First-principles data

r2SCAN+rVV10 predicts that Sb8Se9 (space group R-3m) has a Fermi-level DOS projected onto Sb 5s orbitals (per eV per Sb atom) of 0.004, a Fermi-level DOS projected onto Sb 5p orbitals (per eV per Sb atom) of 0.035 and a Fermi-level DOS projected onto Se 4p orbitals (per eV per Se atom) of 0.009. r2SCAN+rVV10 predicts that Ba2AgAuP2 (space group P-6m2) has an interband imaginary permittivity ε″ at 0.5 eV of 7.1, an interband imaginary permittivity ε″ at 0.75 eV of 4.5, an interband imaginary permittivity ε″ at 1 eV of 3.5, an interband imaginary permittivity ε″ at 1.25 eV of 3.3, an interband imaginary permittivity ε″ at 1.5 eV of 4.8 and an interband imaginary permittivity ε″ at 2 eV of 9.5.